Calculated properties

When fluorine at the nitrogen position complexed with a gallium vacancy (F_N–V_Ga) in hexagonal gallium nitride (charge +1, spin 1, about Cs symmetry, nucleus: Ga with 4 N at 1.87 to 1.98 Å, 4.68 Å from the atom with the most spin) is calculated with HSE06 hybrid DFT (remark: the ground state is unsure; the isotropic part lacks core polarization), the isotropic ⁶⁹Ga hyperfine coupling a is -10.4 MHz and the axial ⁶⁹Ga hyperfine coupling b (A∥ = a + 2b) is 0.75 MHz.
When F on O's site next to N on O's site in β-Ga2O3 (space group C2/m) (charge +1, spin 1/2, on the O site with 3 Ga at a mean 1.91 Å and the O site with 3 Ga at a mean 1.87 Å, about C1 symmetry, nucleus: Ga with 3 O at 1.83 to 1.86 Å and 1 N at 1.89 Å, 1.89 Å from the atom with the most spin) is calculated with PBEsol on HSE06 geometries (remark: the isotropic part lacks core polarization), the isotropic ⁶⁹Ga hyperfine coupling a is -107 MHz and the axial ⁶⁹Ga hyperfine coupling b (A∥ = a + 2b) is 2.70 MHz.